Simulation summary

At the GGA-PBE level, ordered InTe<sub>0.75</sub>S<sub>0.25</sub> (No. 65) (+0.8% (001) biaxial strain) shows a calculated energy band gap of 0.16 eV.